Relaxed structures from a DFT study of these cases:
- bis(ethylcyclopentadienyl)ruthenium adsorbed on a full inhibitor layer of (dimethylamino)trimethylsilane (bound by SiMe3(NMe2) + H* → SiC3H9* + C2H7N; 2.7 per nm²) on amorphous MoO3 with 4.1 OH per nm² (a model of molybdenum's native oxide)
- the reaction Ru(EtCp)2 → C14H17Ru* + H* (by C-H scission, and then H2O leaves to the gas; Ru(EtCp)2 = bis(ethylcyclopentadienyl)ruthenium) at a full inhibitor layer of (dimethylamino)trimethylsilane (bound by SiMe3(NMe2) + H* → SiC3H9* + C2H7N; 2.7 per nm²) on amorphous MoO3 with 4.1 OH per nm² (a model of molybdenum's native oxide)
- the reaction O-H* + Ru(EtCp)2 → O-Ru(EtCp)* + EtCpH (Ru(EtCp)2 = bis(ethylcyclopentadienyl)ruthenium) at a full inhibitor layer of (dimethylamino)trimethylsilane (bound by SiMe3(NMe2) + H* → SiC3H9* + C2H7N; 2.7 per nm²) on amorphous MoO3 with 4.1 OH per nm² (a model of molybdenum's native oxide)
- the reaction O-[C3H9Si]* + Ru(EtCp)2 → O-Ru(EtCp)* + [C3H9Si]EtCp (Ru(EtCp)2 = bis(ethylcyclopentadienyl)ruthenium) at a full inhibitor layer of (dimethylamino)trimethylsilane (bound by SiMe3(NMe2) + H* → SiC3H9* + C2H7N; 2.7 per nm²) on amorphous MoO3 with 4.1 OH per nm² (a model of molybdenum's native oxide)
- bis(ethylcyclopentadienyl)ruthenium adsorbed on a full inhibitor layer of (dimethylamino)trimethylsilane (bound by SiMe3(NMe2) + H* → SiC3H9* + C2H7N; 2.7 per nm²), less one molecule per cell, on amorphous MoO3 with 4.1 OH per nm² (a model of molybdenum's native oxide)
- the reaction Ru(EtCp)2 → C14H17Ru* + H* (by C-H scission; Ru(EtCp)2 = bis(ethylcyclopentadienyl)ruthenium) at a full inhibitor layer of (dimethylamino)trimethylsilane (bound by SiMe3(NMe2) + H* → SiC3H9* + C2H7N; 2.7 per nm²), less one molecule per cell, on amorphous MoO3 with 4.1 OH per nm² (a model of molybdenum's native oxide)
- the reaction O-H* + Ru(EtCp)2 → O-Ru(EtCp)* + EtCpH (Ru(EtCp)2 = bis(ethylcyclopentadienyl)ruthenium) at a full inhibitor layer of (dimethylamino)trimethylsilane (bound by SiMe3(NMe2) + H* → SiC3H9* + C2H7N; 2.7 per nm²), less one molecule per cell, on amorphous MoO3 with 4.1 OH per nm² (a model of molybdenum's native oxide)
- the reaction O-[C3H9Si]* + Ru(EtCp)2 → O-Ru(EtCp)* + [C3H9Si]EtCp (Ru(EtCp)2 = bis(ethylcyclopentadienyl)ruthenium) at a full inhibitor layer of (dimethylamino)trimethylsilane (bound by SiMe3(NMe2) + H* → SiC3H9* + C2H7N; 2.7 per nm²), less one molecule per cell, on amorphous MoO3 with 4.1 OH per nm² (a model of molybdenum's native oxide)

They can include metastable forms and reference structures, such as a clean host or a free molecule. Learned potentials proposed many of the starting structures, and made any amorphous part.

A slab (C26H54Mo24O74RuSi4), relaxed in r2SCAN+rVV10 with the first 43 atoms held:
183
Lattice="13 0 0 -6.5 11.2583 0 0 0 35" pbc="T T F"
O -2.151 4.494 6
O -0.95 9.185 7.228
O 8.567 1.091 7.396
Mo -2.117 4.834 7.626
O -1.539 6.527 7.747
O 6.435 5.624 7.984
O 9.152 5.327 8.115
O -0.499 4.087 8.322
O 10.257 3.019 8.429
O 5.813 8.746 8.506
O 2.169 2.164 8.592
O 3.189 4.625 8.637
Mo -1.074 8.255 8.609
O 0.763 7.199 8.722
Mo 8.963 1.84 8.828
O 2.924 8.847 8.979
O 7.749 3.328 9.081
Mo 7.602 5.463 9.164
O -2.623 8.65 9.317
O 4.824 2.537 9.488
Mo 2.947 3.269 9.6
O 0.022 9.267 9.84
O 9.829 0.616 9.915
O -0.38 1.605 9.936
O 7.693 7.056 9.885
Mo 1.635 8.255 9.87
Mo -0.291 3.282 9.985
O -5.095 9.765 10.029
O 7.378 1.193 10.089
Mo 6.277 8.704 10.109
O -2.503 11.09 10.23
Mo 6.331 2.698 10.397
O 1.331 3.843 10.587
O 6.424 4.612 10.554
O -1.199 6.78 10.633
O 5.244 7.024 10.683
O 5.21 9.742 10.908
Mo -3.538 9.984 10.949
O 9.081 5.018 10.977
O -1.529 3.874 11.064
O 2.178 7.141 11.236
O 3.85 4.557 11.278
O 2.118 9.838 11.312
O 3.042 2.062 11.419
Mo 8.989 0.261 11.623
O 9.054 2.47 11.704
Mo 4.905 5.754 11.885
O -2.619 8.66 12.022
O 5.984 2.454 12.053
Mo 9.66 4.043 12.293
Mo -1.493 7.244 12.251
O 7.548 8.231 12.33
O -4.096 10.892 12.35
O 10.314 0.24 12.637
O 0.168 7.705 12.8
O 7.529 0.52 12.863
O 0.787 1.908 12.926
O -2.185 5.805 12.968
Mo 2.739 1.71 13.092
O 6.077 5.093 13.08
O 3.892 6.652 13.09
Mo 1.939 6.94 13.197
O 11.081 3.11 13.49
O 4.5 0.887 13.59
O 8.586 4.397 13.635
O 1.429 5.41 13.663
O 3.124 3.153 13.867
Mo 6.254 1.168 14.014
Mo 7.327 8.391 14.037
Mo -0.558 2.179 14.174
O 5.918 9.426 14.257
O 2.116 7.928 14.601
O -1.8 8.128 14.621
O 6.615 2.791 14.682
O 7.128 6.773 14.763
O 11.815 0.704 14.928
O 2.056 0.794 14.881
Mo 6.757 4.798 14.882
H 2.82 9.185 14.877
O -4.308 9.101 14.978
O 3.359 10.035 15.077
O 6.49 0.156 15.341
O 0.125 3.09 15.414
O 5.393 4.895 15.83
Mo -2.485 8.733 16.05
Mo 4.94 10.127 15.95
O -2.584 10.623 15.996
H 2.526 3.988 16.145
O -2.113 4.583 16.227
H 9.333 2.243 16.322
O 8.091 4.818 16.364
Mo -4.385 11.131 16.38
O -6.097 10.658 16.475
O 5.111 8.593 16.623
H 5.027 2.183 16.755
O -3.215 7.064 16.809
H 8.264 1.054 17.048
Mo 9.654 5.297 17.105
H 1.765 7.397 17.143
H 2.029 9.138 17.128
C 2.379 4.074 17.223
C 8.985 1.844 17.28
O -1.065 8.698 17.261
H 1.313 4.227 17.4
O 4.385 11.067 17.407
H -0.44 2.003 17.506
O 2.262 1.193 17.627
H 2.928 4.96 17.56
O -4.017 9.533 17.623
C 4.848 2.35 17.82
H 8.436 2.629 17.805
C 1.732 8.298 17.759
Si 3.04 2.613 18.138
H 5.414 3.242 18.1
Si 10.398 1.149 18.269
H -1.312 3.298 18.293
H 5.247 1.491 18.363
C -1.089 2.235 18.353
H 7.418 7.109 18.415
Si 0.049 8.612 18.469
H 2.478 8.196 18.553
H 0.554 10.998 18.707
O 9.785 4.911 18.937
H 5.885 9.821 18.936
H -0.322 6.25 19.028
Si -4.689 9.276 19.119
H 0.337 0.033 19.171
H -0.537 2.051 19.275
C 7.876 7.479 19.339
C 0.066 10.26 19.35
C 6.752 10.24 19.445
H 7.191 4.546 19.524
H 8.721 6.847 19.607
C -0.454 7.188 19.577
H -0.936 10.623 19.572
H 7.09 2.804 19.707
H 3.004 10.666 19.717
C 9.851 0.427 19.898
H -1.497 7.235 19.899
C 2.642 2.732 19.958
H 1.574 2.57 20.124
C 9.822 4.273 20.123
H 7.126 7.374 20.128
H -3.222 10.974 20.055
H 2.883 3.732 20.329
C 7.277 3.736 20.255
H -2.488 9.398 20.322
C -3.434 9.938 20.336
H 0.627 10.21 20.287
H 9.034 0.987 20.351
H 0.172 7.133 20.472
H 6.564 10.188 20.524
H 10.674 0.385 20.614
H 3.193 2.008 20.561
H -0.994 4.251 20.61
C 8.674 3.705 20.776
H 5.217 3.906 20.892
C -1.998 3.952 20.868
C 6.214 3.9 21.334
H -3.819 9.947 21.358
H -3.001 7.905 21.656
C 9.175 2.977 21.904
H 6.364 4.836 21.876
C 10.597 3.118 21.954
H 6.251 3.084 22.058
Ru 9.679 5.051 22.198
H 7.55 7.065 22.408
C -3.217 7.217 22.453
H 8.575 2.393 22.587
H 11.255 2.672 22.685
C 8.488 6.768 22.85
C -2.257 6.592 23.303
H -1.186 6.726 23.257
C 8.653 5.866 23.944
C -2.949 5.75 24.232
H 7.856 5.351 24.459
H 9.826 3.038 24.862
H -1.292 4.714 25.043
C -2.315 4.965 25.338
C 9.93 3.7 25.723
H 8.927 3.931 26.088
H -2.226 5.615 26.218
H 10.452 3.161 26.514

A slab (C23H48Mo24O75RuSi3), relaxed in r2SCAN+rVV10 with the first 43 atoms held:
174
Lattice="13 0 0 -6.5 11.2583 0 0 0 32.5" pbc="T T F"
O -2.151 4.494 6
O -0.95 9.185 7.229
O 8.567 1.091 7.396
Mo -2.117 4.834 7.626
O -1.539 6.527 7.747
O 6.435 5.624 7.984
O 9.152 5.327 8.115
O -0.499 4.087 8.322
O 10.257 3.019 8.43
O 5.813 8.746 8.506
O 2.169 2.164 8.592
O 3.189 4.625 8.637
Mo -1.074 8.255 8.609
O 0.763 7.199 8.722
Mo 8.963 1.84 8.828
O 2.924 8.847 8.979
O 7.749 3.328 9.081
Mo 7.602 5.463 9.164
O -2.623 8.65 9.317
O 4.824 2.537 9.488
Mo 2.947 3.269 9.6
O 0.022 9.267 9.84
O 9.829 0.616 9.915
O -0.38 1.605 9.937
O 7.693 7.056 9.885
Mo 1.635 8.255 9.87
Mo -0.291 3.282 9.985
O -5.095 9.765 10.029
O 7.378 1.193 10.089
Mo 6.277 8.704 10.109
O -2.503 11.09 10.23
Mo 6.331 2.698 10.397
O 1.331 3.843 10.587
O 6.424 4.612 10.554
O -1.199 6.78 10.633
O 5.244 7.024 10.683
O 5.21 9.742 10.908
Mo -3.538 9.984 10.949
O 9.081 5.018 10.977
O -1.529 3.874 11.064
O 2.178 7.141 11.236
O 3.85 4.557 11.278
O 2.118 9.838 11.312
O 3.045 2.062 11.467
Mo 9.021 0.254 11.624
O 9.069 2.452 11.711
Mo 4.913 5.755 11.886
O -2.695 8.606 11.99
O 5.974 2.429 12.053
Mo 9.668 4.041 12.282
Mo -1.5 7.242 12.255
O 7.216 8.28 12.346
O -4.085 10.898 12.353
O 10.334 0.205 12.649
O 0.162 7.733 12.78
O 7.545 0.509 12.867
O 0.842 2.038 13.015
O -2.15 5.776 12.956
Mo 2.744 1.695 13.141
O 6.093 5.059 13.074
O 3.937 6.69 13.076
Mo 2.009 7.188 13.213
O 11.12 3.135 13.479
O 4.551 0.764 13.635
O 8.605 4.412 13.612
O 3.279 3.093 13.908
Mo 6.289 1.171 14.005
O 1.565 5.824 14.098
Mo 7.1 8.393 14.076
Mo -0.505 2.329 14.259
O 2.296 8.505 14.262
O -1.859 8.1 14.491
O 5.713 9.37 14.514
O 6.581 2.84 14.64
O 6.968 6.743 14.762
O -4.425 9.049 14.836
O 2.1 0.739 14.913
Mo 6.718 4.773 14.909
H 2.861 9.818 14.884
O 12.01 0.816 14.976
H -2.299 10.794 14.986
O 3.327 10.614 15.27
O 6.562 0.223 15.369
O 0.131 3.343 15.475
O 5.307 4.886 15.789
H -0.718 4.77 15.876
O -2.536 10.429 15.862
Mo -2.665 8.33 15.986
O -1.402 5.433 16.128
O 8.003 4.704 16.181
Mo 4.877 10.44 16.225
O 10.214 3.103 16.285
O -3.553 6.842 16.25
Mo -4.422 11.045 16.428
H 1.458 7.469 16.55
H 1.413 9.24 16.603
O 6.84 10.569 16.595
Mo 9.94 4.735 16.667
H 2.534 4.336 16.869
O 4.631 8.931 16.92
H 5.283 2.099 17.225
O -1.372 8.228 17.228
C 1.427 8.335 17.214
H 6.526 7.68 17.28
O -3.934 9.321 17.442
O 11.015 0.305 17.601
O 2.323 0.92 17.641
H 4.039 6.393 17.745
H 2.35 8.325 17.797
H 8.122 0.594 17.873
C 2.641 4.652 17.897
H 6.837 4.157 18.049
H 7.46 6.453 18.132
H 8.643 2.252 18.162
C 5.436 2.418 18.245
C 6.992 7.434 18.232
Si -0.062 8.281 18.297
O 9.898 4.804 18.361
C 3.438 5.742 18.362
C 8.582 1.26 18.609
H -0.365 10.708 18.575
C 6.252 3.507 18.68
H -0.188 5.865 18.725
Si -4.746 8.682 18.785
H 1.383 3.174 18.999
C 2.028 4.039 19.033
H 6.187 7.348 18.969
Si 10.265 0.659 19.069
Ru 4.191 3.895 19.238
H 6.741 10.632 19.161
H -1.636 2.85 19.311
C -0.133 6.761 19.346
C -0.275 9.858 19.255
H 4.154 0.998 19.404
C 4.844 1.828 19.405
H -3.05 6.98 19.366
H 7.916 1.321 19.472
H 3.142 9.554 19.49
C -5.479 10.117 19.723
C 3.313 5.802 19.786
C 11.343 1.924 19.89
H 0.795 6.699 19.919
C -3.528 7.813 19.882
H -1.159 9.845 19.893
H 0.594 10.037 19.893
H -0.637 1.544 19.981
H -0.972 6.757 20.042
C 3.693 10.324 20.035
H -4.713 10.853 19.978
C 6.174 3.599 20.106
C 2.443 4.742 20.213
H -2.762 8.474 20.288
H 4.687 9.934 20.256
H 3.791 6.519 20.439
C 5.304 2.55 20.549
H 8.921 3.797 20.451
H 7.085 5.484 20.453
H -4.08 7.388 20.726
H 7.087 9.749 20.657
H 10.98 2.164 20.892
C 6.951 4.533 20.977
H 3.179 10.492 20.986
H 0.824 2.694 21.312
C 8.321 3.959 21.347
H 5.041 2.351 21.578
C 1.996 4.493 21.619
H 2.52 2.395 21.691
H 1.11 5.109 21.82
C 1.665 3.036 21.916
H 8.212 3.004 21.868
H 6.375 4.747 21.883
H 8.87 4.641 22
H 2.776 4.847 22.3
H 1.394 2.903 22.965

A slab (C23H48Mo24O75RuSi3), relaxed in r2SCAN+rVV10 with the first 43 atoms held:
174
Lattice="13 0 0 -6.5 11.2583 0 0 0 32.5" pbc="T T F"
O -2.151 4.494 6
O -0.95 9.185 7.229
O 8.567 1.091 7.396
Mo -2.117 4.834 7.626
O -1.539 6.527 7.747
O 6.435 5.624 7.984
O 9.152 5.327 8.115
O -0.499 4.087 8.322
O 10.257 3.019 8.43
O 5.813 8.746 8.506
O 2.169 2.164 8.592
O 3.189 4.625 8.637
Mo -1.074 8.255 8.609
O 0.763 7.199 8.722
Mo 8.963 1.84 8.828
O 2.924 8.847 8.979
O 7.749 3.328 9.081
Mo 7.602 5.463 9.164
O -2.623 8.65 9.317
O 4.824 2.537 9.488
Mo 2.947 3.269 9.6
O 0.022 9.267 9.84
O 9.829 0.616 9.915
O -0.38 1.605 9.937
O 7.693 7.056 9.885
Mo 1.635 8.255 9.87
Mo -0.291 3.282 9.985
O -5.095 9.765 10.029
O 7.378 1.193 10.089
Mo 6.277 8.704 10.109
O -2.503 11.09 10.23
Mo 6.331 2.698 10.397
O 1.331 3.843 10.587
O 6.424 4.612 10.554
O -1.199 6.78 10.633
O 5.244 7.024 10.683
O 5.21 9.742 10.908
Mo -3.538 9.984 10.949
O 9.081 5.018 10.977
O -1.529 3.874 11.064
O 2.178 7.141 11.236
O 3.85 4.557 11.278
O 2.118 9.838 11.312
O 3.042 2.061 11.468
Mo 9.018 0.255 11.623
O 9.068 2.452 11.709
Mo 4.914 5.754 11.886
O -2.697 8.606 11.987
O 5.972 2.428 12.052
Mo 9.67 4.04 12.279
Mo -1.5 7.243 12.255
O 7.214 8.278 12.35
O -4.086 10.899 12.353
O 10.334 0.209 12.643
O 0.163 7.729 12.781
O 7.542 0.508 12.868
O 0.833 2.035 13.005
O -2.153 5.781 12.958
Mo 2.735 1.693 13.142
O 6.094 5.063 13.077
O 3.934 6.686 13.077
Mo 2.001 7.158 13.214
O 11.121 3.141 13.48
O 4.545 0.766 13.64
O 8.608 4.409 13.609
O 3.266 3.087 13.918
Mo 6.285 1.169 14.005
O 1.551 5.763 14.046
Mo 7.096 8.392 14.08
Mo -0.51 2.319 14.255
O 2.273 8.437 14.315
O -1.856 8.129 14.479
O 5.696 9.353 14.513
O 6.581 2.838 14.64
O 6.981 6.742 14.766
O -4.432 9.06 14.84
O 2.077 0.738 14.912
Mo 6.729 4.771 14.909
H 2.837 9.783 14.879
O 11.99 0.802 14.954
H -2.313 10.818 14.995
O 3.304 10.594 15.235
O 6.557 0.224 15.371
O 0.132 3.314 15.482
O 5.321 4.893 15.793
H -0.692 4.769 15.883
O -2.552 10.446 15.868
Mo -2.658 8.349 15.978
O -1.374 5.436 16.127
O 8.023 4.704 16.174
O -3.52 6.847 16.234
Mo 4.844 10.439 16.209
O 10.24 3.108 16.293
Mo -4.453 11.03 16.42
H 2.569 4.248 16.613
H 1.555 7.603 16.634
O 6.808 10.556 16.586
Mo 9.964 4.743 16.662
H 1.461 9.37 16.743
O 4.592 8.937 16.919
H 5.417 2.193 17.14
O -1.351 8.27 17.21
C 1.46 8.444 17.323
O -3.953 9.311 17.436
H 6.291 7.74 17.494
O 10.971 0.321 17.566
O 2.283 0.897 17.641
C 2.589 4.568 17.645
H 3.876 6.401 17.589
H 7.529 6.528 17.835
H 8.149 0.841 17.89
H 2.344 8.437 17.964
H 6.802 4.317 18.085
C 5.481 2.508 18.171
C 3.279 5.705 18.162
C 7.004 7.393 18.24
H 8.658 2.479 18.295
Si -0.082 8.326 18.325
O 9.911 4.824 18.353
C 8.626 1.455 18.659
H 1.364 3.009 18.674
C 6.21 3.632 18.668
C 1.947 3.914 18.74
H -0.05 5.901 18.681
H -0.314 10.754 18.651
Si -4.765 8.671 18.78
Si 10.319 0.82 19.04
H -1.369 2.899 19.006
Ru 4.097 3.908 19.086
H 6.43 7.048 19.106
H 6.711 10.619 19.141
H 4.193 1.017 19.231
C 4.843 1.877 19.282
C -0.186 6.774 19.324
C -0.325 9.884 19.311
H -3.113 6.949 19.392
H 7.987 1.436 19.545
C 3.068 5.768 19.579
H 3.04 9.823 19.645
C 11.491 2.085 19.72
C -5.52 10.098 19.711
H -0.534 1.644 19.943
C 2.244 4.647 19.932
H -1.131 6.671 19.853
C -3.552 7.814 19.89
H -1.259 9.9 19.873
H 4.36 7.39 19.994
H 0.497 10.003 20.024
H -4.758 10.83 19.988
C 6.027 3.685 20.083
H 0.619 6.76 20.061
C 3.705 10.556 20.107
H -2.758 8.46 20.262
H 4.67 10.077 20.273
C 5.171 2.604 20.472
C 3.524 6.874 20.475
H 2.721 7.622 20.545
H 11.096 2.523 20.64
H 7.03 9.72 20.634
H 6.469 4.412 20.749
H -4.105 7.435 20.756
H 1.891 4.405 20.923
H 3.283 10.818 21.082
H 4.728 5.714 21.843
H 5.914 0.371 21.905
H 3.807 1.749 21.856
C 4.79 2.228 21.867
C 3.911 6.437 21.882
H 3.073 5.962 22.395
C 5.82 1.285 22.495
H 6.803 1.759 22.532
H 4.693 3.131 22.476
H 4.226 7.292 22.483
H 5.536 1.009 23.512

A slab (C23H48Mo24O75RuSi3), relaxed in r2SCAN+rVV10 with the first 43 atoms held:
174
Lattice="13 0 0 -6.5 11.2583 0 0 0 32.5" pbc="T T F"
O -2.151 4.494 6
O -0.95 9.185 7.229
O 8.567 1.091 7.396
Mo -2.117 4.834 7.626
O -1.539 6.527 7.747
O 6.435 5.624 7.984
O 9.152 5.327 8.115
O -0.499 4.087 8.322
O 10.257 3.019 8.43
O 5.813 8.746 8.506
O 2.169 2.164 8.592
O 3.189 4.625 8.637
Mo -1.074 8.255 8.609
O 0.763 7.199 8.722
Mo 8.963 1.84 8.828
O 2.924 8.847 8.979
O 7.749 3.328 9.081
Mo 7.602 5.463 9.164
O -2.623 8.65 9.317
O 4.824 2.537 9.488
Mo 2.947 3.269 9.6
O 0.022 9.267 9.84
O 9.829 0.616 9.915
O -0.38 1.605 9.937
O 7.693 7.056 9.885
Mo 1.635 8.255 9.87
Mo -0.291 3.282 9.985
O -5.095 9.765 10.029
O 7.378 1.193 10.089
Mo 6.277 8.704 10.109
O -2.503 11.09 10.23
Mo 6.331 2.698 10.397
O 1.331 3.843 10.587
O 6.424 4.612 10.554
O -1.199 6.78 10.633
O 5.244 7.024 10.683
O 5.21 9.742 10.908
Mo -3.538 9.984 10.949
O 9.081 5.018 10.977
O -1.529 3.874 11.064
O 2.178 7.141 11.236
O 3.85 4.557 11.278
O 2.118 9.838 11.312
O 3.044 2.06 11.466
Mo 9.02 0.254 11.624
O 9.068 2.452 11.712
Mo 4.913 5.755 11.886
O -2.695 8.606 11.991
O 5.973 2.428 12.052
Mo 9.668 4.041 12.283
Mo -1.5 7.242 12.255
O 7.212 8.278 12.347
O -4.086 10.899 12.352
O 10.334 0.205 12.649
O 0.162 7.733 12.78
O 7.544 0.508 12.867
O 0.841 2.04 13.013
O -2.15 5.777 12.956
Mo 2.744 1.696 13.141
O 6.093 5.058 13.074
O 3.937 6.69 13.076
Mo 2.01 7.19 13.213
O 11.119 3.136 13.478
O 4.549 0.763 13.636
O 8.605 4.412 13.613
O 3.279 3.092 13.91
Mo 6.288 1.169 14.005
O 1.566 5.828 14.103
Mo 7.095 8.391 14.077
Mo -0.505 2.329 14.258
O 2.297 8.51 14.258
O -1.86 8.101 14.494
O 5.708 9.37 14.516
O 6.58 2.838 14.64
O 6.963 6.742 14.765
O -4.427 9.045 14.832
O 2.099 0.745 14.915
Mo 6.715 4.771 14.909
H 2.856 9.823 14.882
O 12.008 0.816 14.972
H -2.303 10.794 14.988
O 3.322 10.62 15.269
O 6.56 0.221 15.369
O 0.129 3.342 15.475
O 5.304 4.882 15.79
H -0.719 4.77 15.879
O -2.541 10.429 15.863
Mo -2.67 8.329 15.987
O -1.403 5.433 16.132
O 7.999 4.702 16.182
O -3.556 6.84 16.25
Mo 4.871 10.444 16.223
O 10.21 3.104 16.283
Mo -4.427 11.045 16.428
H 1.433 7.445 16.532
H 1.4 9.216 16.592
O 6.834 10.573 16.596
Mo 9.937 4.734 16.668
H 2.535 4.336 16.866
O 4.624 8.937 16.923
H 5.281 2.102 17.214
O -1.382 8.229 17.235
C 1.416 8.31 17.2
H 6.511 7.684 17.289
O -3.94 9.323 17.442
O 11.012 0.312 17.597
O 2.318 0.923 17.638
H 4.031 6.389 17.767
H 2.344 8.292 17.773
H 8.119 0.599 17.852
C 2.636 4.644 17.897
H 6.826 4.161 18.051
H 7.457 6.454 18.126
H 8.634 2.253 18.167
C 5.433 2.415 18.236
C 6.987 7.433 18.235
Si -0.065 8.264 18.295
O 9.894 4.802 18.361
C 3.428 5.731 18.376
C 8.572 1.255 18.6
H -0.347 10.692 18.592
C 6.244 3.505 18.678
H -0.226 5.847 18.712
Si -4.751 8.683 18.786
H 1.376 3.154 18.978
C 2.019 4.02 19.024
H 6.189 7.34 18.979
Si 10.253 0.652 19.065
Ru 4.182 3.879 19.238
H 6.735 10.633 19.162
H 11.339 2.847 19.335
C -0.146 6.739 19.338
C -0.255 9.837 19.265
H 4.159 0.981 19.386
C 4.845 1.813 19.392
H -3.057 6.979 19.367
H 7.9 1.302 19.459
H 3.144 9.54 19.458
C -5.485 10.118 19.723
C 3.295 5.778 19.799
C 11.323 1.913 19.902
H 0.79 6.657 19.896
C -3.53 7.816 19.881
H -1.129 9.826 19.917
H 0.626 10.004 19.891
H -0.654 1.538 19.988
H -0.974 6.746 20.045
C 3.682 10.309 20.016
H -4.719 10.854 19.979
C 6.166 3.586 20.105
C 2.426 4.712 20.212
H 4.677 9.924 20.244
H -2.76 8.478 20.277
C 5.302 2.53 20.541
H 8.912 3.794 20.451
H 7.069 5.473 20.464
H 3.768 6.491 20.461
H -4.078 7.398 20.731
H 7.081 9.75 20.658
H 10.959 2.138 20.908
C 6.938 4.519 20.981
H 3.157 10.464 20.963
H 0.852 2.622 21.283
C 8.311 3.947 21.348
H 5.04 2.322 21.568
C 1.968 4.451 21.613
H 2.546 2.369 21.702
H 1.065 5.046 21.803
C 1.67 2.987 21.906
H 8.206 2.988 21.862
H 6.362 4.724 21.888
H 8.857 4.627 22.006
H 2.731 4.824 22.303
H 1.378 2.848 22.948

A slab (C23H48Mo24O75RuSi3), relaxed in r2SCAN+rVV10 with the first 43 atoms held:
174
Lattice="13 0 0 -6.5 11.2583 0 0 0 32.5" pbc="T T F"
O -2.151 4.494 6
O -0.95 9.185 7.229
O 8.567 1.091 7.396
Mo -2.117 4.834 7.626
O -1.539 6.527 7.747
O 6.435 5.624 7.984
O 9.152 5.327 8.115
O -0.499 4.087 8.322
O 10.257 3.019 8.43
O 5.813 8.746 8.506
O 2.169 2.164 8.592
O 3.189 4.625 8.637
Mo -1.074 8.255 8.609
O 0.763 7.199 8.722
Mo 8.963 1.84 8.828
O 2.924 8.847 8.979
O 7.749 3.328 9.081
Mo 7.602 5.463 9.164
O -2.623 8.65 9.317
O 4.824 2.537 9.488
Mo 2.947 3.269 9.6
O 0.022 9.267 9.84
O 9.829 0.616 9.915
O -0.38 1.605 9.937
O 7.693 7.056 9.885
Mo 1.635 8.255 9.87
Mo -0.291 3.282 9.985
O -5.095 9.765 10.029
O 7.378 1.193 10.089
Mo 6.277 8.704 10.109
O -2.503 11.09 10.23
Mo 6.331 2.698 10.397
O 1.331 3.843 10.587
O 6.424 4.612 10.554
O -1.199 6.78 10.633
O 5.244 7.024 10.683
O 5.21 9.742 10.908
Mo -3.538 9.984 10.949
O 9.081 5.018 10.977
O -1.529 3.874 11.064
O 2.178 7.141 11.236
O 3.85 4.557 11.278
O 2.118 9.838 11.312
O 3.044 2.061 11.467
Mo 9.02 0.254 11.625
O 9.071 2.453 11.71
Mo 4.912 5.755 11.886
O -2.695 8.606 11.989
O 5.973 2.427 12.052
Mo 9.669 4.041 12.281
Mo -1.5 7.242 12.255
O 7.223 8.28 12.35
O -4.085 10.898 12.353
O 10.336 0.206 12.647
O 0.162 7.731 12.781
O 7.547 0.51 12.869
O 0.838 2.033 13.013
O -2.15 5.776 12.954
Mo 2.744 1.696 13.142
O 6.095 5.066 13.073
O 3.935 6.69 13.078
Mo 2.01 7.186 13.213
O 11.12 3.134 13.482
O 4.545 0.77 13.642
O 8.605 4.411 13.61
O 3.268 3.095 13.914
Mo 6.289 1.17 14.008
O 1.563 5.82 14.096
Mo 7.102 8.395 14.079
Mo -0.505 2.326 14.26
O 2.292 8.501 14.267
O -1.866 8.103 14.489
O 5.708 9.368 14.51
O 6.585 2.833 14.641
O 6.977 6.748 14.771
O -4.427 9.06 14.845
O 2.093 0.742 14.917
Mo 6.724 4.778 14.905
H 2.856 9.816 14.877
O 12.008 0.813 14.978
H -2.303 10.808 14.996
O 3.324 10.613 15.262
O 6.558 0.217 15.37
O 0.136 3.341 15.472
O 5.315 4.878 15.79
H -0.729 4.781 15.852
O -2.541 10.439 15.87
Mo -2.672 8.336 15.984
O -1.417 5.441 16.097
O 8.022 4.69 16.182
Mo 4.872 10.436 16.218
O 10.248 3.093 16.314
O -3.556 6.854 16.259
Mo -4.43 11.045 16.429
H 1.455 7.505 16.557
H 1.406 9.274 16.609
O 6.833 10.561 16.596
Mo 9.94 4.726 16.668
H 2.532 4.344 16.825
O 4.621 8.926 16.911
H 5.274 2.122 17.195
O -1.375 8.239 17.228
C 1.422 8.371 17.222
H 6.514 7.69 17.282
O -3.938 9.329 17.451
O 11.006 0.299 17.597
O 2.308 0.923 17.642
H 4.028 6.406 17.707
H 8.114 0.606 17.843
H 2.344 8.365 17.805
C 2.63 4.665 17.852
H 6.824 4.176 18.029
H 8.627 2.263 18.143
H 7.463 6.461 18.117
C 5.425 2.437 18.217
C 6.987 7.437 18.229
C 3.421 5.757 18.321
Si -0.073 8.314 18.297
O 9.908 4.823 18.362
C 8.567 1.269 18.585
H -0.385 10.739 18.56
C 6.24 3.523 18.658
H -0.168 5.9 18.75
Si -4.755 8.689 18.786
H 1.371 3.184 18.947
C 2.01 4.054 18.985
H 6.187 7.34 18.97
Si 10.248 0.67 19.053
Ru 4.174 3.912 19.206
C -0.302 9.895 19.247
H 6.724 10.634 19.157
H 11.344 2.864 19.288
H 4.132 1.02 19.366
H 7.896 1.322 19.445
C 4.827 1.844 19.373
C -0.136 6.803 19.363
H -3.068 6.983 19.379
H 3.11 9.575 19.502
C 3.286 5.82 19.743
C -5.499 10.119 19.723
C 11.324 1.94 19.87
C -3.544 7.821 19.891
H -1.196 9.881 19.872
H 0.558 10.08 19.896
H -0.656 1.559 19.96
H -0.985 6.795 20.043
H 0.783 6.762 19.952
C 3.667 10.347 20.038
H -4.736 10.857 19.985
C 6.157 3.613 20.084
C 2.415 4.76 20.167
H -2.776 8.481 20.296
H 4.66 9.952 20.259
H 8.902 3.817 20.428
H 7.063 5.498 20.44
H 3.76 6.539 20.397
C 5.284 2.564 20.521
H -4.099 7.402 20.737
H 7.062 9.749 20.654
H 10.963 2.182 20.873
C 6.93 4.545 20.959
H 3.158 10.528 20.989
H 0.808 2.702 21.26
C 8.301 3.97 21.325
H 5.013 2.365 21.548
C 1.963 4.51 21.571
H 2.502 2.416 21.658
H 8.194 3.012 21.839
H 1.071 5.121 21.763
C 1.64 3.052 21.871
H 6.353 4.753 21.866
H 8.847 4.65 21.983
H 2.736 4.874 22.255
H 1.36 2.922 22.917
